β-gallium(III) oxide, Al atom occupying a Ga lattice site, charge 0, on the Ga site with 6 O at 1.94 to 2.07 Å, atom: Ga with 6 O at 1.93 to 2.09 Å, 3.0 Å from the defect; r²SCAN; ground-state q_Bader(Ga): 1.99 e; Bader charge difference Δq of Ga (defective minus pristine crystal): -0.01 e
the Σ59 (7-13)[11-2] symmetric tilt grain boundary in CsCl-type RuAl; LDA + Landauer transport (remark: the same calculation in r2SCAN missed its lab check on pure metals' clean boundaries; its magnetic state is unsure); specific resistance, ↑ spin channel only: 2.00 fΩ m²; specific resistance for spin-down electrons: 2.00 fΩ m²
Al3Ti (titanium trialuminide) in No. 139, freestanding nanowire (growth direction [100], diameter 0.79 nm), D022 structure, 12 atoms per repeat, as Al9Ti3; r²SCAN (remark: magnetic here, unlike the bulk, perhaps spuriously); max. site magnetic moment: 1.57 μB; algebraically smallest magnetic moment on any atom (largest moment defined as positive): -0.04 μB; signed sum of atomic magnetic moments in the 12-atom cell: 3.31 μB
adlayer of vtms on Al-terminated θ-CuAl2(001), 1.46 nm² cell, vtms: vinyltrimethylsilane, SiC5H12; rev-vdW-DF2 (remark: a forced packing, past saturation); work function for an areal density of 4.8 adsorbates per nm²: 3.74 eV
amorphous gallium-zinc oxide (1:5 Ga:Zn), Ga atom (with a share of the trapped electrons; neighbours O at 1.81, 1.87 and 1.90 Å; nearest metal Zn at 2.40 Å; 4.15 Å from the defect) at interstitial H (charge -1; as a hydroxyl; nearest metals Zn at 2.2 Å, Ga at 2.3 Å, Zn at 2.5 Å, Zn at 2.6 Å and Zn at 2.7 Å); r²SCAN (remark: a learned potential made the glass; metals trap two of the electrons, and in HSE06 such forms are almost never as stable as charge +1; includes a lasting rearrangement of the glass); defect-induced increase in the s-electron population of the atom's sphere: 0.08
the gas-phase addition MoO2(acac)2 + H2O → MoO(acac)2(OH)2, acac: acetylacetonate; transition-state theory with Eckart tunneling on ωB97M-V//ωB97X-D3(BJ) (remark: not checked against measurements; may be far slower at low pressure); decadic logarithm of the fraction of reactive collisions in the infinite-pressure limit at 100 °C: -20.6; decadic logarithm of the fraction of reactive collisions in the infinite-pressure limit at 200 °C: -17.4; decadic logarithm of the fraction of reactive collisions in the infinite-pressure limit at 300 °C: -15.3; decadic logarithm of the fraction of reactive collisions in the infinite-pressure limit at 400 °C: -13.8
amorphous InGaZnO4 with 6.9 OH per nm², Hf atom (bonded to 4 Cl, and to 2 O of the surface) of intact adsorbed HfCl4, coverage 0.86 per nm²; r2SCAN+rVV10 (remark: one small patch, and a learned potential made the glass; the surface is metastable, as it has a lower form; a bond of the surface opens); shortest Hf–Cl bond: 2.39 Å; maximum Hf–Cl bond length: 2.54 Å; minimum Hf–O bond distance to the substrate: 1.99 Å; longest adsorbate–surface Hf–O bond: 2.20 Å; Δz above the uppermost heavy atom of the adsorbate-free surface: 0.0 Å
TaN (tantalum mononitride) in No. 187, self-supporting film (orientation (0001), thickness 0.72 nm), 5 atomic layers, both faces Ta-terminated, with 6.7 O atoms/nm² adsorbed in an ordered layer on the top face, 300 K, current along [1-100]; r²SCAN (remark: not checked against measurements; a slightly lower magnetic state may exist; for the clean film: magnetic here, unlike the bulk, perhaps spuriously; for the clean film: functionals differ widely on its moments; for the clean film: not relaxed again in its lowest spin state; for the clean film: another spin state competes); ballistic conductance normalised by that of the bare film for the same transport direction: 1.24
the gas-phase reaction HfCl2(NH2)2 → HfCl(NH2)2 + Cl; CCSD(T)//PBE0-D3(BJ) (remark: not checked against measurements); bond strength as the dissociation enthalpy at T = 298 K: 515.0 kJ mol⁻¹
interstitial Zn in amorphous ZrO2, charge +2, mean over cells; r2SCAN+rVV10 on r2SCAN geometries (remark: not checked against measurements; a learned potential made the glass); migration barrier over 10 Å from the lowest-energy site: 2.94 eV
pseudomorphic Pd on Ta(110); RPBE (remark: the same calculation in r2SCAN+rVV10 missed its lab check on wetting); mean adatom binding energy in the first ML, gas-phase atom reference (positive = bound): 4.29 eV; ΔE_bury per atom (first ML beneath one substrate layer): 1.04 eV
amorphous Si3N4 with 4.3 NH2 and 4.3 NH per nm², reaction N-H* + Hf(MeCp)2Me2 → N-Hf(MeCp)2Me* + CH4 (Hf(MeCp)2Me2 = dimethylbis(methylcyclopentadienyl)hafnium) at a full inhibitor layer of acetic acid (bound by AcOH + NH2* → C2H3O2* + NH3; 4.3 per nm²), less one molecule per cell,, 1.16 nm² cell; r2SCAN+rVV10 (remark: one patch of a glass that a learned potential made; the slab has a lower form); Bader partial charge on the reacting N atom in the transition-state structure: -2.21 e; Bader partial charge on the reacting H atom in the transition-state structure: 0.28 e; Bader partial charge on the reacting Hf atom in the transition-state structure: 2.17 e; Bader partial charge on the reacting C atom in the transition-state structure: -0.37 e